First-principles data

When Ag1 Al2 Cu1 O4 (P-6m2) (-1% biaxial strain in the (0001) plane) is calculated with rMS-RPBEl, the mean atomic volume is 10.6 A^3/atom.
We ran PET-OMat-S (machine-learned potential) on Au2 Ta1 (P21/m) and found that its mean atomic volume is 17.7 A^3/atom.
When Mg4 Se2 Sn1 Te3 (R3m) (-2% biaxial strain in the (0001) plane) is calculated with HISS+SOC, the mean atomic volume is 24.4 A^3/atom.
When I1 Se1 Y1 (Pmmn) (-1% biaxial strain in the (001) plane) is calculated with rVV10, the mean atomic volume is 34.9 A^3/atom.